First-principles data

## BaHgTe2 (barium mercury telluride) [P21/c, #14], (101)-oriented surface
r2SCAN+rVV10 results
surface energy σ: 0.4 J/m2

## GaSeI [I41/a, #88], (110)-oriented surface
r2SCAN meta-GGA results
surface energy σ: 0.0 J/m2